Crystal & Symmetry & Method & Result \\
\hline
tetragonal Ru₂Si₂Zr & I4/mmm, no. 139 & MACE-MPA-0 (machine-learned potential) & single-crystal elastic constant C44 57.52 GPa; Voigt-Reuss-Hill Poisson ratio ν_VRH 0.328; longitudinal acoustic velocity (polycrystalline average) 6.372 km s⁻¹; speed of sound (shear waves, polycrystal) 3.225 km s⁻¹; Debye temperature ΘD from the average sound velocity 428.8 K \\
rhombohedral Pt₆SiY₂ & R-3m, no. 166 & PET-OMAD-S (machine-learned potential) & single-crystal elastic constant C44 52.15 GPa; Voigt-Reuss-Hill Poisson ratio ν_VRH 0.344; longitudinal acoustic velocity (polycrystalline average) 4.219 km s⁻¹; speed of sound (shear waves, polycrystal) 2.056 km s⁻¹; Debye temperature ΘD from the average sound velocity 266.2 K \\
tetragonal KSe₄TaTl₂ & I-42m, no. 121 & MACE-MPA-0 (machine-learned potential) & single-crystal elastic constant C44 2.54 GPa; Voigt-Reuss-Hill Poisson ratio ν_VRH 0.377 \\
Cs2NiBr5 & I4mm & PET-OMat-S (machine-learned potential) & single-crystal elastic constant C44 5.11 GPa; Voigt-Reuss-Hill Poisson ratio ν_VRH 0.291; longitudinal acoustic velocity (polycrystalline average) 1.904 km s⁻¹; speed of sound (shear waves, polycrystal) 1.033 km s⁻¹; Debye temperature ΘD from the average sound velocity 100.7 K \\
trigonal Hf₂N₃V & P-3m1, no. 164 & SevenNet-l3i5 (machine-learned potential) & single-crystal elastic constant C44 100.2 GPa; Voigt-Reuss-Hill Poisson ratio ν_VRH 0.343; longitudinal acoustic velocity (polycrystalline average) 5.370 km s⁻¹; speed of sound (shear waves, polycrystal) 2.624 km s⁻¹; Debye temperature ΘD from the average sound velocity 399.4 K \\
trigonal ordered Ga₀.₅Al₀.₅Te₀.₁₂₅Se₀.₃₇₅S₀.₅ & P3m1, no. 156 & PET-OMat-S+D3(BJ) (machine-learned potential) & single-crystal elastic constant C44 8.60 GPa; largest normal-mode wavenumber at the simulation cell's Brillouin-zone center 423.2 cm-1; alloy formation enthalpy from the P3m1 parent compounds GaAlTeS and GaAlSeS 1.505 meV atom⁻¹; Voigt-Reuss-Hill Poisson ratio ν_VRH 0.247 \\
Co3Ni5Cu2 & P3m1 & EAM (force field) & single-crystal elastic constant C44 52.63 GPa; Voigt-Reuss-Hill Poisson ratio ν_VRH 0.311 \\
Fe4Pt5 & I4/mmm & DFT-PBEsol & single-crystal elastic constant C44 103.0 GPa; maximum local spin moment 2.887 μ_B \\
tetragonal Co₂GaNb₂Sb & I-42d, no. 122 & MACE-MPA-0 (machine-learned potential) & single-crystal elastic constant C44 70.87 GPa; Voigt-Reuss-Hill Poisson ratio ν_VRH 0.305; longitudinal acoustic velocity (polycrystalline average) 5.828 km s⁻¹; speed of sound (shear waves, polycrystal) 3.086 km s⁻¹; Debye temperature ΘD from the average sound velocity 401.6 K \\
tetragonal Hf₅Rh₄Ru & P4/mmm, no. 123 & PET-MAD-S 1.6 (machine-learned potential) & single-crystal elastic constant C44 41.24 GPa; Voigt-Reuss-Hill Poisson ratio ν_VRH 0.401; longitudinal acoustic velocity (polycrystalline average) 3.853 km s⁻¹; speed of sound (shear waves, polycrystal) 1.567 km s⁻¹; Debye temperature ΘD from the average sound velocity 204.2 K \\
trigonal Ag₃Bi₈CuPt₄ & P-3m1, no. 164 & PET-MAD-S 1.6 (machine-learned potential) & single-crystal elastic constant C44 18.56 GPa; largest normal-mode wavenumber at the simulation cell's Brillouin-zone center 171.4 cm-1; alloy formation enthalpy from the P-3m1 parent compounds PtAgBi₂ and PtCuBi₂ 11.05 meV atom⁻¹; Voigt-Reuss-Hill Poisson ratio ν_VRH 0.359; longitudinal acoustic velocity (polycrystalline average) 2.872 km s⁻¹; speed of sound (shear waves, polycrystal) 1.346 km s⁻¹ \\
rhombohedral Cs₄CuRbSb₂ & R-3m, no. 166 & PET-OMat-S (machine-learned potential) & single-crystal elastic constant C44 1.48 GPa; Voigt-Reuss-Hill Poisson ratio ν_VRH 0.376; longitudinal acoustic velocity (polycrystalline average) 1.978 km s⁻¹; speed of sound (shear waves, polycrystal) 0.881 km s⁻¹; Debye temperature ΘD from the average sound velocity 82.86 K \\